According to r2SCAN meta-GGA, AsHfV (space group #139) has a volume of 16.2 Å³ per atom.